Computed values

According to GGA-PBEsol, zircon-type ScVO4 (I41/amd) (+3% biaxial strain in the (110) plane) has an energy relative to the unstrained cell of 13.09 meV/atom and a mean in-plane stress, positive in tension of 5.977 GPa.

According to GGA-PBEsol, HfTi3Se8 (C2/m) (-0.75% biaxial strain in the (001) plane) has an energy relative to the unstrained cell of 0.970 meV/atom and a mean in-plane stress, positive in tension of -0.831 GPa.

According to rev-vdW-DF2, tetragonal ordered FeS0.25Te0.75 (P4mm, tetragonal) ((001)-plane biaxial strain: +3%) has an energy relative to the unstrained cell of 14.91 meV/atom and a mean in-plane stress, positive in tension of 3.784 GPa.

According to MACE-MPA-0 (machine-learned potential), Co2PdSiO4 (Fmm2) (+3% biaxial strain in the (001) plane) has an energy relative to the unstrained cell of 7.180 meV/atom and a mean in-plane stress, positive in tension of 2.645 GPa.

According to MACE-MPA-0 (machine-learned potential), monoclinic ordered LaTa0.5Nb0.5O4 (P2, monoclinic) (+1.5% [100]/[010] shear strain) has an energy relative to the unstrained cell of 0.502 meV/atom and a shear stress of 0.761 GPa.

According to CHGNet 0.3.0 (machine-learned potential), monoclinic Ta2W5 (C2/m, monoclinic) ((001)-plane biaxial strain: +2%) has an energy relative to the unstrained cell of 6.875 meV/atom and a mean in-plane stress, positive in tension of 3.428 GPa.

According to SevenNet-l3i5 (machine-learned potential), Fe3Co3Pt2 (Fmmm) (-2.25% biaxial strain in the (010) plane) has an energy relative to the unstrained cell of 13.36 meV/atom and a mean in-plane stress, positive in tension of -7.936 GPa.

According to MACE-MPA-0 (machine-learned potential), tetragonal Mg5Zr3 (I4/mmm, tetragonal) ((001)-plane biaxial strain: -1.5%) has an energy relative to the unstrained cell of 2.981 meV/atom and a mean in-plane stress, positive in tension of -1.479 GPa.

At the PET-OMat-S (machine-learned potential) level, cubic Co7Pt (Fm-3m, cubic) ((001)-plane biaxial strain: +1%) shows an energy relative to the unstrained cell of 1.655 meV/atom and a mean in-plane stress, positive in tension of 2.207 GPa.

At the r2SCAN meta-GGA level, stannite Cu2CdSnSe4 (+4.5% [100]/[001] shear strain) shows an energy relative to the unstrained cell of 4.669 meV/atom and a shear stress of 1.358 GPa.

At the PET-OMat-S (machine-learned potential) level, tetragonal Mg2Mo4NiRh5 (I4/mmm, tetragonal) (under biaxial strain of +2% in the (001) plane, other dimensions fixed) shows an energy relative to the unstrained cell of 14.82 meV/atom and a mean in-plane stress, positive in tension of 7.584 GPa.

According to GGA-PBEsol, γ-CsPbI3 (Pnma, orthorhombic) ((001)-plane biaxial strain: +0.75%) has an energy relative to the unstrained cell of 0.132 meV/atom and a mean in-plane stress, positive in tension of 0.175 GPa.

At the GGA-PBEsol level, trigonal ordered In0.25Ga0.375Al0.375As (P3m1, trigonal) ((10-10)-plane biaxial strain: -1.6%) shows an energy relative to the unstrained cell of 5.459 meV/atom and a mean in-plane stress, positive in tension of -2.234 GPa.

According to PET-OMat-S (machine-learned potential), monoclinic Ga4TiO8 (C2/m, monoclinic) (+4.5% [001]/[010] shear strain) has an energy relative to the unstrained cell of 5.470 meV/atom and a shear stress of 3.331 GPa.

At the PET-OMAD-S (machine-learned potential) level, tetragonal ZrTi2N3 (I4/mmm, tetragonal) (uniaxial strain ε = -2.25% along [110]) shows an energy relative to the unstrained cell of 9.131 meV/atom and a uniaxial stress, positive in tension of -13.26 GPa.

According to PET-OMat-S (machine-learned potential), Ti3Ni4Ge4 (Immm) (-0.5% biaxial strain in the (001) plane) has an energy relative to the unstrained cell of 0.640 meV/atom and a mean in-plane stress, positive in tension of -1.447 GPa.